First-principles data

DFT (PBEsol) run on orthorhombic yttrium monosilicide in #63, Cl_i center (remark: not checked against measurements) finished: formation energy relative to that of Cl's most stable site (extreme Si-rich limit, where a native defect costs no energy) = 0.37 eV